DFT results

- Ag<sub>4</sub>Cu<sub>3</sub>Pd<sub>3</sub> (space group Cmmm): DFT-PBEsol (remark: doubtful: the cell and its end members may not have kept one structure) mixing enthalpy with respect to I4/mmm Ag<sub>2</sub>Cu<sub>3</sub> and I4/mmm Ag<sub>2</sub>Pd<sub>3</sub> -47.72 meV/atom